We ran rev-vdW-DF2//r2SCAN+rVV10 on the reaction Sc(py)2* + 3 F* → Sc vacancy + ScF3(py)2(g) (py = pyridine) at a top Sc atom (originally bonded to 6 F) on ScF3(100) surface at a six-coordinate site (1.62 nm² cell) (remark: not checked against measurements; a state may be metastable; includes a rearrangement of the surface; the vacancy's form may be peculiar to r2SCAN+rVV10) and found that its E_des(etch product) is 4.11 eV.
We ran ωB97M-V//r2SCAN+rVV10 on the reaction Hf(NH2)* + 3 F* → Hf vacancy + HfF3(NH2)(g) at a top Hf atom (originally bonded to 6 F; already out on the surface, 6.3 Å from its lattice site) on fluorinated monoclinic HfO2(-111), with 18.3 F per nm² (in a rebuilt form of the surface, 1.31 nm² cell) (remark: not checked against measurements; the surface has many rebuilt forms, and lower ones may exist; the surface is metastable, as it has a lower form) and found that its E_des(etch product) is 2.89 eV.
We ran ωB97M-V//r2SCAN+rVV10 on the reaction Sn(CF3COO)2* + 2 F* → Sn vacancy + SnF2(CF3COO)2(g) at a top Sn atom (originally bonded to 6 F) on SnF4(001) slab (1.65 nm² cell) (remark: not checked against measurements; a state may be metastable) and found that its E_des(etch product) is 3.47 eV.
We ran RPBE//r2SCAN+rVV10 on the reaction Y(HCOO)2* + F* → Y vacancy + YF(HCOO)2(g) at a top Y atom (originally bonded to 8 F) on YF3(010) slab (1.66 nm² cell) (remark: not checked against measurements) and found that its E_des(etch product) is 2.49 eV.
We ran RPBE//r2SCAN+rVV10 on the reaction Cu(N2H4)* + Cl* → Cu vacancy + CuCl(N2H4)(g) at a top Cu atom (originally bonded to 3 Cl) on CuCl(110) slab (1.60 nm² cell) (remark: not checked against measurements; the whole slab distorted, so it may not be the real surface) and found that its E_des(etch product) is 0.45 eV.
We ran ωB97M-V//r2SCAN+rVV10 on the reaction Y(OCH3)2* + F* → Y vacancy + YF(OCH3)2(g) at a top Y atom (originally bonded to 3 O and 3 F) on Y2O3(111) (bixbyite, Ia-3, fluorinated surface, 3.1 F/nm²) (1.94 nm² cell) (remark: not checked against measurements) and found that its E_des(etch product) is 9.11 eV.
When the reaction BaCl2* → Ba vacancy + BaCl2(g) at a top Ba atom (originally bonded to 7 F) on BaF2(111) slab (1.48 nm² cell) is calculated with HSE06-D3(BJ)//r2SCAN+rVV10 (remark: not checked against measurements), the E_des(etch product) is 6.05 eV.
When the reaction Zr(tfac)4* → Zr vacancy + Zr(tfac)4(g) (tfac = trifluoroacetylacetonate) at a top Zr atom (originally bonded to 6 F) on β-ZrF4(100) (1.54 nm² cell) is calculated with ωB97M-V//r2SCAN+rVV10 (remark: not checked against measurements; a state may be metastable; crowded by its periodic images), the E_des(etch product) is 3.38 eV.
We ran RPBE//r2SCAN+rVV10 on the reaction Co(Me2amd)* + Cl* → CoCl(Me2amd)(g) (Me2amd = N,N'-dimethylacetamidinate) at the added Co atom (originally bonded to 4 Cl) on CoCl2(10-14) with a single CoCl2 unit added (1.49 nm² cell) (remark: not checked against measurements; another spin state is close in energy; its electronic state is in doubt) and found that its E_des(etch product) is 0.30 eV.
We ran ωB97M-V//r2SCAN+rVV10 on the reaction Zr(acnac)* + 3 F* → Zr vacancy + ZrF3(acnac)(g) (acnac = 4-iminopent-2-en-2-olate) at a top Zr atom (originally bonded to 6 F) on ZrF4 (β polymorph), (100) surface (1.54 nm² cell) (remark: not checked against measurements) and found that its E_des(etch product) is 4.36 eV.
We ran HSE06-D3(BJ)//r2SCAN+rVV10 on the reaction Al(py)* + 3 F* → Al vacancy + AlF3(py)(g) (py = pyridine) at a top Al atom (originally bonded to 5 F) on amorphous AlF3 (1.39 nm² cell) (remark: not checked against measurements; one site of one small amorphous model) and found that its E_des(etch product) is 3.23 eV.
When the reaction Pd(OCH3)* + Cl* → Pd vacancy + PdCl(OCH3)(g) at a top Pd atom (originally bonded to 4 Cl) on α-phase PdCl2(110) (1.55 nm² cell) is calculated with RPBE//r2SCAN+rVV10 (remark: not checked against measurements), the E_des(etch product) is 2.07 eV.
When the reaction La(en)* + 3 Cl* → La vacancy + LaCl3(en)(g) (en = ethylenediamine) at a top La atom (originally bonded to 8 Cl) on LaCl3(10-10) slab (1.96 nm² cell) is calculated with r2SCAN+rVV10 (remark: not checked against measurements), the E_des(etch product) is 4.74 eV.